Computed values

With DD-RSH-CAM, we obtain for Na at an interstitial site in 4H-carborundum a distance from the Na atom to its nearest neighbour, C (charge +1) of 2.08 Å.